H-terminated Si(110) (one H per top Si atom) with 6.4 H per nm² additionally adsorbed, surface unit cell of 1.25 nm²; r²SCAN+rVV10 (remark: a rebuilt layer, which a real surface needn't reach; from a provisional projection); mean H-Si ICOHP (added H bonded to 1 Si) -6.05 eV; mean H-Si bond order ICOBI (added H bonded to 1 Si) 0.95